At the DFT (PBEsol) level, Ga₃NP₂ (space group P3m1, no. 156) shows an E_f of -0.25 eV/atom.
At the PET-OMat-S (machine-learned potential) level, AlNi₃Pd₃Fe (space group P-4m2, no. 115) shows an E_f of -0.27 eV/atom.
At the r2SCAN meta-GGA level, HfSiC₂ (space group P3m1, no. 156) (remark: doubtful: it includes the strain energy of another functional's geometry) shows an E_f of -0.24 eV/atom.
At the DFT (PBE) level, AlSc₃Zn₂O₈ (space group R-3m, no. 166) (remark: doubtful: it includes the strain energy of another functional's geometry) shows an E_f of -2.81 eV/atom.
According to DFT (PBE), GeSb (space group P6₃/mmc, no. 194) has an E_f of 0.17 eV/atom.
According to PBE+D3(BJ), In2GaPAs2 (space group P3m1) (remark: doubtful: it includes the strain energy of another functional's geometry) has an E_f of -0.21 eV/atom.
At the DFT (PBEsol) level, Ni₃PtFe₈ (space group P-3m1, no. 164) shows an E_f of 0.09 eV/atom.
At the DFT (PBE) level, ordered Sc₀.₃₇₅Al₀.₆₂₅N (space group Cm, no. 8) (remark: doubtful: it includes the strain energy of another functional's geometry) shows an E_f of -1.59 eV/atom.